Calculated properties

4H-silicon carbide, Al incorporated on the Si sublattice complexed with F incorporated on the C sublattice, 4H polytype, charge +1, spin 1/2, on the hexagonal site of Si and the quasi-cubic site of C, about Cs symmetry, nucleus: Si with 3 C at 1.83 to 1.85 Å, with the most spin, mean of 2 alike; DD-PBE0 on HSE06 geometries (remark: this charge is never the stable one; the isotropic part lacks core polarization); A_iso(²⁹Si) -102 MHz; anisotropic ²⁹Si hyperfine constant b (A∥ = a + 2b) -32.4 MHz